{"compound": "Ta2W3C5", "space_group": "P-6m2", "system": "neutral C interstitial, 40-atom cell", "method": "r2SCAN", "DOS near EF (about ±0.4 eV) [states/eV per atom]": 0.307}
{"compound": "Nb2ZrSi2C5", "space_group": "P3m1, trigonal", "system": "substitutional B impurity at the C site (B_C) (next to 4 Nb), 1 out of 20", "method": "PBEsol", "DOS near EF (about ±0.4 eV) [states/eV per atom]": 0.295}